Simulation summary

| crystal | system | theory | remark | E_TS − E_IS, with the adsorbed reactant as initial state [eV] | activation barrier for the back reaction starting from separately adsorbed products [eV] | apparent activation energy relative to the gas-phase reactant [eV] |
|---|---|---|---|---|---|---|
| the reaction HF* → F* + H* on Ru(0001) precovered with 9.8 O per nm² | 1.02 nm² cell | optB88-vdW//rev-vdW-DF2 | the same calculation in rev-vdW-DF2 missed its lab check on clean surfaces' barriers | 0.99 | 0.75 | 0.51 |